According to r2SCAN, a Si dangling bond (backed by three C) with P in place of the Si near the interface of nitrided SiO2 on the polar faces of 4H-SiC (interface 1 of nitrided SiO2 on Si-face 4H-SiC (0001), 0.7 Å into the 4H-SiC) (remark: one site in one model; one charge is only metastable; the same calculation in HSE06 missed its lab check) has a transition level above valence band of 4H-SiC (+2/+1) of -0.44 eV.